Computed values

We ran r2SCAN+rVV10 on the thallium bismuth telluride TlBi<sub>3</sub>Te<sub>2</sub> [P-3m1] and found that its shear modulus of elasticity is 25.1 GPa and its modulus of elasticity is 62.1 GPa. We ran Boltzmann equation in PET-MAD, on a structure that the potential relaxed and DFT didn't on scandium oxide (Sc<sub>2</sub>O<sub>3</sub>) [Pbcn] (temperature: 300) and found that its average phonon thermal conductivity at 300 K from Boltzmann transport with an ML potential is 9.58 W/m-K, its κ<sub>ph</sub> at 300 K along the most thermally conductive direction, from the BTE using a machine learning potential (MLP) is 10.25 W/m-K, its κ<sub>L</sub> along the lowest-κ direction at 300 K (MLIP, BTE) is 8.45 W/m-K, its κ<sub>ph</sub> anisotropy ratio (max/min, 300 K, MLFF + BTE) is 1.21, its Tr(κ<sub>L</sub>)/3 of the isotope-pure crystal at 300 K from the phonon Boltzmann equation with an ML interatomic potential is 9.58 W/m-K and its MLIP-BTE average phonon linewidth normalized by frequency at 300 K is 1.80 %. Measurements on Sc2O3 (Ia-3) find a thermal conductivity of 18 W/(m K) (single crystal, undoped).